Calculated properties

Pca2_1 Hf0.5Zr0.5O2(001) ferroelectric capacitor with RuAl(110) top and bottom electrodes in short circuit, 8 cation planes thick, ordered alloy, CsCl-type RuAl strained to fit the film, abrupt single-domain model, polarization counted from cubic fluorite, with 1/2 O removed and 1/2 N added for each outermost cation at its top interface, polarized toward the top interface, at the interface that the polarization points away from / r2SCAN+rVV10 (remark: not checked against measurements) / interfacial O–Al contact density (O in the film, Al in the electrode): 7.6 per nm² / smallest interatomic separation between film-side O and electrode-side Al: 1.82 angstrom / mean contact distance between the film's oxygen and the electrode's aluminum atoms: 1.86 angstrom / interfacial O–Ru contact density (O in the film, Ru in the electrode): 11.4 per nm² / smallest interatomic separation between film-side O and electrode-side Ru: 2.14 angstrom / mean contact distance between the film's oxygen and the electrode's ruthenium atoms: 2.22 angstrom